First-principles data

| Crystal | Functional | Remark | Result |
|---|---|---|---|
| rhombohedral CaGa₂As₂ (101̄4)/tetragonal BaTiO₃ (100) interface | r2SCAN+rVV10 | - | W_sep 1.24 J m-2; minimum atom–atom distance between film and substrate 2.14 Å; interfacial dipole energy -0.170 eV |
| orthorhombic BaZnF₄ (010)/tetragonal CuInSe₂ (110) interface | r2SCAN+rVV10 | - | W_sep 0.548 J m-2; minimum atom–atom distance between film and substrate 2.25 Å; interfacial dipole energy -0.757 eV |
| orthorhombic LaOS (110)/trigonal SrZn₂P₂ (0001) interface | r2SCAN+rVV10 | - | W_sep 0.730 J m-2; minimum atom–atom distance between film and substrate 2.04 Å; interfacial dipole energy -1.53 eV |
| R-3m RbHoS2(10-14) on P63mc CdS(11-20), fit 4 | r2SCAN+rVV10 | - | W_sep 0.470 J m-2; minimum atom–atom distance between film and substrate 2.56 Å; interfacial dipole energy -0.940 eV |
| monoclinic Bi₂O₃ (010)/cubic BeSe (100) interface | r2SCAN+rVV10 | - | W_sep 1.13 J m-2; minimum atom–atom distance between film and substrate 1.49 Å; interfacial dipole energy -1.44 eV |
| Pb(111) on ZrSiO4(101) (zircon structure) | r2SCAN+rVV10 | this method failed a lab check: a work of adhesion's change between two substrates | W_sep 0.640 J m-2; Wad (capped at 2γ_metal) 0.636 J m-2; equilibrium wetting angle θeq 68.5 ° |
| tetragonal CuGaTe₂ (110)/orthorhombic CsS (011) interface | r2SCAN+rVV10 | - | W_sep 0.353 J m-2; minimum atom–atom distance between film and substrate 2.48 Å; interfacial dipole energy 1.90 eV |
| cubic BeS (111)A/hexagonal Al₅C₃N (0001) interface, lattice match 2 | r2SCAN+rVV10 | - | W_sep 1.72 J m-2; minimum atom–atom distance between film and substrate 1.90 Å; interfacial dipole energy 0.856 eV |